Calculated properties

Q: What does r²SCAN+rVV10 give for BaRuSn (No. 129)?
A: The net moment is 0.00 μB per atom.

Q: What does r²SCAN give for CaLu3BiSi3O13 (No. 147)?
A: The net moment is 0.00 μB per atom.

Task: estimate the r²SCAN result for Cu2Sb (P4/nmm).
Answer: net moment 0.00 μB per atom

Q: What does r²SCAN give for AcSi3 (R-3m)?
A: The net moment is 0.00 μB per atom.

Q: What does r²SCAN+rVV10 give for Mg4GeBiI (No. 164)?
A: The net moment is 0.00 μB per atom.

Q: What does r²SCAN+rVV10 give for Ce3CBi (No. 221) (remark: the magnetic order is undecided)?
A: The net moment is 0.58 μB per atom.

Q: What does r²SCAN give for MoSi2-type Zr2Pd?
A: The net moment is 0.00 μB per atom.

Q: What does r²SCAN give for PdAl4F15 (No. 2) (remark: the magnetic order is undecided)?
A: The net moment is 0.05 μB per atom.

Task: estimate the r²SCAN result for K8Zn11GeS16 (No. 5).
Answer: net moment 0.00 μB per atom

Q: What does HSE06+D3 give for SnICl (No. 62)?
A: The net moment is 0.00 μB per atom.

Task: estimate the r²SCAN+U result for Mg3CoV4P16O48 (No. 3) (remark: the magnetic order is undecided).
Answer: net moment 0.12 μB per atom

Q: What does r²SCAN give for AlMo(PO4)3 (No. 14)?
A: The net moment is 0.00 μB per atom.